Compound & Case & Method & Remark & Result \\
\hline
α-cristobalite SiO2(101) slab terminated by 4.9 single Si–OH groups per nm² of surface & etch step (*O)3Si(SH) + HF(g) → (*O)2SiF(SH) + *OH (HF breaking the Si-O back bond), simulation cell of 1.63 nm² & transition-state theory on RPBE//r2SCAN+rVV10 & r2SCAN+rVV10 missed its lab check on barriers & log10 reaction rate (s⁻¹ per free site, from gas, 1 Torr, 25 °C) -17.1; log10 reaction rate (s⁻¹ per free site, from gas, 1 Torr, 250 °C) -8.8; log10 reaction rate (s⁻¹ per free site, from gas, 1 Torr, 600 °C) -4.4; log10 of the forward rate constant (s⁻¹) at 25 °C, starting from the adsorbed reactant -11.7; log10 of the forward rate constant (s⁻¹) at 250 °C, starting from the adsorbed reactant -1.6; log10 of the forward rate constant (s⁻¹) at 600 °C, starting from the adsorbed reactant 3.7 \\
2×1-reconstructed clean Si(001) surface at −3.0% biaxial in-plane strain & reaction AsH3(g) → AsH2* + H* (dissociative adsorption) at the two atoms of one dimer (bare Si and bare Si), A = 2.22 nm² per surface cell & transition-state theory on rev-vdW-DF2//r2SCAN+rVV10 & r2SCAN+rVV10 missed its lab check on barriers & base-10 logarithm of the per-site rate (s⁻¹, per free site) of barrier crossing from the gas at 1 Torr and 400 °C 3.9; base-10 logarithm of the per-site rate (s⁻¹, per free site) of barrier crossing from the gas at 1 Torr and 600 °C 3.6; base-10 logarithm of the per-site rate (s⁻¹, per free site) of barrier crossing from the gas at 1 Torr and 800 °C 3.5; base-10 logarithm of the per-site rate (s⁻¹, per free site) of barrier crossing from the gas at 1 Torr and 1000 °C 3.4; base-10 logarithm of the rate constant (s⁻¹) at 400 °C, with the adsorbed state as the initial state 8.6; base-10 logarithm of the rate constant (s⁻¹) at 600 °C, with the adsorbed state as the initial state 9.5 \\
Ge(111) surface with each topmost Ge atom bonded to one H atom & etch step (*Ge)3GeH + HBr(g) → (*Ge)2GeHBr + *GeH (HBr breaking the Ge-Ge back bond), simulation cell of 1.25 nm² & transition-state theory on rev-vdW-DF2//r2SCAN+rVV10 & r2SCAN+rVV10 missed its lab check on barriers & log10 reaction rate (s⁻¹ per free site, from gas, 1 Torr, 25 °C) -18.5; log10 reaction rate (s⁻¹ per free site, from gas, 1 Torr, 250 °C) -9.2; log10 reaction rate (s⁻¹ per free site, from gas, 1 Torr, 600 °C) -4.1; log10 of the forward rate constant (s⁻¹) at 25 °C, starting from the adsorbed reactant -11.4; log10 of the forward rate constant (s⁻¹) at 250 °C, starting from the adsorbed reactant -1.2 \\
bilayer-stepped 4H-SiC(000-1), otherwise H-saturated & reaction N2(g) → N2* (addition to dangling bonds; one N atom bonds to each site) at two neighbouring atoms of a step's edge (bare Si and bare Si), A = 2.62 nm² per surface cell & transition-state theory on HSE06-D3(BJ)//r2SCAN+rVV10 & r2SCAN+rVV10 missed its lab check on barriers; a spin crossing wasn't calculated; a structure isn't fully relaxed; its electronic state is in doubt & base-10 logarithm of the per-site rate (s⁻¹, per free site) of barrier crossing from the gas at 1 Torr and 1100 °C 3.3; base-10 logarithm of the per-site rate (s⁻¹, per free site) of barrier crossing from the gas at 1 Torr and 1350 °C 3.4; base-10 logarithm of the per-site rate (s⁻¹, per free site) of barrier crossing from the gas at 1 Torr and 1600 °C 3.5 \\
Si0.5Ge0.5(100) surface with OH on the Si atom and H on the Ge atom of every dimer, on alternating sides of the dimer row & etch step (*Ge)2(*GeH)Si(OH) + HF(g) → (*Ge)2(*GeH)SiF + H2O(g) (HF replacing OH), central Si with r(Si–O) = 1.66 Å and r(Si–Ge) = 2.39, 2.39, 2.46 Å before reaction, scissile bond 1.66 Å, A_cell = 1.22 nm² & transition-state theory on HSE06-D3(BJ)//r2SCAN+rVV10 with a ωB97M-V cluster correction & r2SCAN+rVV10 missed its lab check on barriers; one random arrangement of the alloy & log10 reaction rate (s⁻¹ per free site, from gas, 1 Torr, 25 °C) -7.7; log10 reaction rate (s⁻¹ per free site, from gas, 1 Torr, 250 °C) -3.5; log10 reaction rate (s⁻¹ per free site, from gas, 1 Torr, 600 °C) -1.2; log10 of the forward rate constant (s⁻¹) at 25 °C, starting from the adsorbed reactant -7.2; log10 of the forward rate constant (s⁻¹) at 250 °C, starting from the adsorbed reactant 1.2; log10 of the forward rate constant (s⁻¹) at 600 °C, starting from the adsorbed reactant 5.5 \\
fluorinated α-Al2O3 (0001) surface with an F coverage of 15.3 nm⁻² & ligand transfer F* + CCl4 → Cl* + CFCl3, which hands Cl to a top Al atom (originally bonded to 3 O and 3 F), surface area of 1.37 nm² per cell & transition-state theory on HSE06-D3(BJ)//r2SCAN+rVV10 & r2SCAN+rVV10 missed its lab check on barriers; a lower path may exist; a surface atom is also pulled from its site; the products lie above the transition state & log10 of the rate per empty site in s⁻¹ for gas-phase reactant at 1 Torr crossing the barrier at 150 °C -28.9; log10 of the rate per empty site in s⁻¹ for gas-phase reactant at 1 Torr crossing the barrier at 250 °C -22.7; log10 of the rate per empty site in s⁻¹ for gas-phase reactant at 1 Torr crossing the barrier at 350 °C -18.6; base-10 logarithm of the forward rate constant in s⁻¹ at 150 °C, with the adsorbed state as the initial state -22.1; base-10 logarithm of the forward rate constant in s⁻¹ at 250 °C, with the adsorbed state as the initial state -15.3; base-10 logarithm of the forward rate constant in s⁻¹ at 350 °C, with the adsorbed state as the initial state -10.7 \\
fluorinated monoclinic HfO2(-111), with 18.3 F per nm² & ligand transfer F* + SOCl2 → Cl* + SOFCl, which hands Cl to a top Hf atom (originally bonded to 5 F and 3 O), 1.31 nm² cell & transition-state theory on HSE06-D3(BJ)//r2SCAN+rVV10 & r2SCAN+rVV10 missed its lab check on barriers; a higher saddle may lie on the way; other bonds change too; the barrier may be largely the molecule's release from another site; the products lie above the transition state; the starting site has a lower form; the surface is metastable, as it has a lower form & log10 of the rate per empty site in s⁻¹ for gas-phase reactant at 1 Torr crossing the barrier at 150 °C -1.9; log10 of the rate per empty site in s⁻¹ for gas-phase reactant at 1 Torr crossing the barrier at 250 °C -1.4; log10 of the rate per empty site in s⁻¹ for gas-phase reactant at 1 Torr crossing the barrier at 350 °C -1.0; base-10 logarithm of the forward rate constant in s⁻¹ at 150 °C, with the adsorbed state as the initial state 1.5; base-10 logarithm of the forward rate constant in s⁻¹ at 250 °C, with the adsorbed state as the initial state 3.7; base-10 logarithm of the forward rate constant in s⁻¹ at 350 °C, with the adsorbed state as the initial state 5.3 \\
H-covered In0.5Ga0.5P(001), 2×2 reconstructed & reaction PH3(g) + H* → PH2* + H2(g) (exchange with a surface group; the molecule's H atom bonds to the surface group's H atom, and the rest of the molecule stays on the surface) at a surface P atom, one hydrogen atom per dimer, 1.28 nm² surface cell & transition-state theory on RPBE//r2SCAN+rVV10 & not checked against measurements; one random arrangement of the alloy & base-10 logarithm of the per-site rate (s⁻¹, per free site) of barrier crossing from the gas at 1 Torr and 400 °C -10.1; base-10 logarithm of the per-site rate (s⁻¹, per free site) of barrier crossing from the gas at 1 Torr and 550 °C -7.8; base-10 logarithm of the per-site rate (s⁻¹, per free site) of barrier crossing from the gas at 1 Torr and 700 °C -6.1 \\
InP(100)-(2×2), ending in P dimers with one H each & etch step *PH + HI(g) → I (on 1 P) + *PH-H (HI splitting its H-I bond), surface area of 1.39 nm² per cell & transition-state theory on rev-vdW-DF2//r2SCAN+rVV10 & not checked against measurements; a lower path may exist & log10 of the rate per empty site in s⁻¹ for gas-phase reactant at 1 Torr crossing the barrier at 25 °C -5.9; log10 of the rate per empty site in s⁻¹ for gas-phase reactant at 1 Torr crossing the barrier at 250 °C -2.3; log10 of the rate per empty site in s⁻¹ for gas-phase reactant at 1 Torr crossing the barrier at 600 °C -0.2; base-10 logarithm of the forward rate constant in s⁻¹ at 25 °C, with the adsorbed state as the initial state -0.7; base-10 logarithm of the forward rate constant in s⁻¹ at 250 °C, with the adsorbed state as the initial state 5.1; base-10 logarithm of the forward rate constant in s⁻¹ at 600 °C, with the adsorbed state as the initial state 8.2 \\
clean tetragonal SrTiO3(001) with TiO2 as the outermost layer & etch step CH3Cl(g) → CH3 (on 1 O) + Cl (on 1 Ti) (CH3Cl breaking its C-Cl bond), surface area of 1.21 nm² per cell & transition-state theory on HSE06-D3(BJ)//r2SCAN+rVV10 & not checked against measurements & log10 of the rate per empty site in s⁻¹ for gas-phase reactant at 1 Torr crossing the barrier at 250 °C -6.9; log10 of the rate per empty site in s⁻¹ for gas-phase reactant at 1 Torr crossing the barrier at 600 °C -3.5; base-10 logarithm of the forward rate constant in s⁻¹ at 25 °C, with the adsorbed state as the initial state -13.5; base-10 logarithm of the forward rate constant in s⁻¹ at 250 °C, with the adsorbed state as the initial state -2.7; base-10 logarithm of the forward rate constant in s⁻¹ at 600 °C, with the adsorbed state as the initial state 3.1 \\
β-Si3N4(0001) with 6.0 OH and 6.0 NH per nm² & reaction O-H* + HfCl4 → O-HfCl3* + HCl (first ligand exchange), 1.50 nm² cell & transition-state theory on ωB97M-V//r2SCAN+rVV10 & r2SCAN+rVV10 missed its lab check on barriers; a lower path may exist; the products lie above the transition state & base-10 logarithm of the per-site rate (s⁻¹, per free site) of barrier crossing from the gas at 1 Torr and 200 °C -0.4; base-10 logarithm of the per-site rate (s⁻¹, per free site) of barrier crossing from the gas at 1 Torr and 300 °C -0.3; base-10 logarithm of the per-site rate (s⁻¹, per free site) of barrier crossing from the gas at 1 Torr and 400 °C -0.3; base-10 logarithm of the rate constant (s⁻¹) at 100 °C, with the adsorbed state as the initial state -2.7; base-10 logarithm of the rate constant (s⁻¹) at 200 °C, with the adsorbed state as the initial state 0.4; base-10 logarithm of the rate constant (s⁻¹) at 300 °C, with the adsorbed state as the initial state 2.5 \\
(0001)-oriented GaN with +1.5% in-plane lattice strain and an otherwise H-covered surface & reaction NH3(g) + CH3* → NH2* + CH4(g) (exchange with a surface group; the molecule's H atom bonds to the surface group's C atom, and the rest of the molecule stays on the surface) at a surface Ga atom, three out of four top-layer atoms carry H, as does an Ga next to the site, 1.08 nm² simulation cell & transition-state theory on HSE06-D3(BJ)//r2SCAN+rVV10 & not checked against measurements & base-10 logarithm of the per-site rate (s⁻¹, per free site) of barrier crossing from the gas at 1 Torr and 700 °C 3.8; base-10 logarithm of the per-site rate (s⁻¹, per free site) of barrier crossing from the gas at 1 Torr and 900 °C 3.5; base-10 logarithm of the per-site rate (s⁻¹, per free site) of barrier crossing from the gas at 1 Torr and 1100 °C 3.4; base-10 logarithm of the rate constant (s⁻¹) at 700 °C, with the adsorbed state as the initial state 5.6; base-10 logarithm of the rate constant (s⁻¹) at 900 °C, with the adsorbed state as the initial state 6.9; base-10 logarithm of the rate constant (s⁻¹) at 1100 °C, with the adsorbed state as the initial state 7.8 \\
adsorbate-free GaAs(001) with the c(4×4)α structure & reaction SiH4(g) → SiH3* + H* (dissociative adsorption; SiH3 goes to the As atom and H to the Ga atom) at the two atoms of one dimer (bare Ga and bare As), dimer at the centre of its block, simulation cell of 1.28 nm² & transition-state theory on rev-vdW-DF2//r2SCAN+rVV10 & r2SCAN+rVV10 missed its lab check on barriers & base-10 logarithm of the per-site rate (s⁻¹, per free site) of barrier crossing from the gas at 1 Torr and 400 °C -3.4; base-10 logarithm of the per-site rate (s⁻¹, per free site) of barrier crossing from the gas at 1 Torr and 550 °C -2.2; base-10 logarithm of the per-site rate (s⁻¹, per free site) of barrier crossing from the gas at 1 Torr and 700 °C -1.3; base-10 logarithm of the rate constant (s⁻¹) at 400 °C, with the adsorbed state as the initial state 4.1; base-10 logarithm of the rate constant (s⁻¹) at 550 °C, with the adsorbed state as the initial state 5.5 \\
H-covered AlN(000-1) surface & reaction SiH4(g) + H* → SiH3* + H2(g) (exchange with a surface group; the molecule's H atom bonds to the surface group's H atom, and the rest of the molecule stays on the surface) at a surface N atom, θ_H = 0.75 ML, cell area 1.00 nm² & transition-state theory on RPBE//r2SCAN+rVV10 & not checked against measurements & base-10 logarithm of the per-site rate (s⁻¹, per free site) of barrier crossing from the gas at 1 Torr and 1100 °C -1.5; base-10 logarithm of the per-site rate (s⁻¹, per free site) of barrier crossing from the gas at 1 Torr and 1350 °C -0.7; base-10 logarithm of the per-site rate (s⁻¹, per free site) of barrier crossing from the gas at 1 Torr and 1600 °C -0.2 \\
bare silver (111) facet & etch step NF3(g) → F (on 3 Ag) + NF2 (near the surface, with no covalent bond to it) (NF3 breaking its N-F bond), surface area of 1.15 nm² per cell & transition-state theory on r2SCAN+rVV10 & not checked against measurements; a structure isn't fully relaxed; the path was followed in a higher electronic state & log10 of the rate per empty site in s⁻¹ for gas-phase reactant at 1 Torr crossing the barrier at 25 °C 3.1; log10 of the rate per empty site in s⁻¹ for gas-phase reactant at 1 Torr crossing the barrier at 250 °C 3.3; log10 of the rate per empty site in s⁻¹ for gas-phase reactant at 1 Torr crossing the barrier at 600 °C 3.6; base-10 logarithm of the forward rate constant in s⁻¹ at 25 °C, with the adsorbed state as the initial state 10.0; base-10 logarithm of the forward rate constant in s⁻¹ at 250 °C, with the adsorbed state as the initial state 11.3 \\
bare titanium (0001) facet & etch step CF4(g) → CF3 (on 3 Ti) + F (on 3 Ti) (CF4 breaking its C-F bond), surface area of 1.19 nm² per cell & transition-state theory on r2SCAN+rVV10 & not checked against measurements; r2SCAN+rVV10's magnetism here may be an artefact & log10 of the rate per empty site in s⁻¹ for gas-phase reactant at 1 Torr crossing the barrier at 25 °C -8.1; log10 of the rate per empty site in s⁻¹ for gas-phase reactant at 1 Torr crossing the barrier at 250 °C -3.1; log10 of the rate per empty site in s⁻¹ for gas-phase reactant at 1 Torr crossing the barrier at 600 °C -0.2; base-10 logarithm of the forward rate constant in s⁻¹ at 25 °C, with the adsorbed state as the initial state -0.4; base-10 logarithm of the forward rate constant in s⁻¹ at 250 °C, with the adsorbed state as the initial state 5.2 \\
bare Cu(111) & reaction H2 → H* + H* (dissociative adsorption), 0.88 nm² cell & transition-state theory on rev-vdW-DF2//r2SCAN+rVV10 & r2SCAN+rVV10 missed its lab check on barriers & base-10 logarithm of the per-site rate (s⁻¹, per free site) of barrier crossing from the gas at 1 Torr and 100 °C -2.3; base-10 logarithm of the per-site rate (s⁻¹, per free site) of barrier crossing from the gas at 1 Torr and 200 °C -0.9; base-10 logarithm of the per-site rate (s⁻¹, per free site) of barrier crossing from the gas at 1 Torr and 300 °C 0.0; base-10 logarithm of the per-site rate (s⁻¹, per free site) of barrier crossing from the gas at 1 Torr and 400 °C 0.7 \\